[r2SCAN] Ag8Zn4Sc3NbF28(001) surface [#1]: surface energy = 0.44 J m⁻²
[the study of adsorption in HSE06 (starting from r2SCAN+rVV10's structures)] scandium(III) selenide(100) surface [#70]: DFT-HSE06 adsorption energy of atomic oxygen = 1.34 eV, DFT-HSE06 adsorption energy of atomic sulfur = 0.05 eV, difference in adsorption energies (O minus S) at the HSE06 level = 1.29 eV
[r2SCAN+rVV10] CaSc4O6 [#63]: compression modulus = 167 GPa
[HSE06] KMgP [#129]: theoretical lowest direct bandgap = 2.54 eV
[phonons alone in r2SCAN, at 300 K] Hf3CN2 [Immm]: electron MFP at 300 K from r²SCAN = 8.0 nm
[HSE06] wolframite-type iron tungstate: theoretical VBM–CBM gap = 2.06 eV
[r2SCAN] BaZn2As2 [#164]: D_calc = 5.76 g/cm^3, formation energy ΔEcp relative to the most competing phases = 40 meV atom⁻¹, E_coh = 2.94 eV atom⁻¹
[HSE06] MgCd2O3 [Cmc21]: theoretical VBM–CBM gap = 2.26 eV
[r2SCAN+rVV10] Sc2Te5O13 [#2]: theoretical VBM–CBM gap = 3.23 eV
[r2SCAN+D4] yttrium monochloride [#166]: D_calc = 3.67 g/cm^3, formation energy ΔEcp relative to the most competing phases = 40 meV atom⁻¹, D(EF) = 0.57 per eV per atom
[r2SCAN] Ra3WN4 [#61]: net magnetic moment μ = 0.00 μB per atom
[HSE06] Ca2MgO3 [#164]: theoretical lowest direct bandgap = 6.01 eV, D_calc = 3.44 g/cm^3, formation energy ΔEcp relative to the most competing phases = 83 meV atom⁻¹
[r2SCAN] Ti2SiC MAX phase, S interstitial defect: excess volume of the cell with one added S atom over the pristine cell = 11.5 Å^3, total magnetic moment of the cell with one extra S atom relative to the pristine cell = 0.00 μ_B
[r2SCAN+rVV10] Sr3In2P4 [#58]: net magnetic moment μ = 0.00 μB per atom
[r2SCAN] Ba2Zn3Si [Fmmm]: D_calc = 4.98 g/cm^3, formation energy ΔEcp relative to the most competing phases = 42 meV atom⁻¹, E_coh = 2.51 eV atom⁻¹, D(EF) = 0.40 per eV per atom
[derived from HSE06, and from the study of doping limits (r2SCAN, against HSE06's band edges)] diamond cubic silicon [#227]: Fermi energy range ΔEF between the two doping limits = 3.77 eV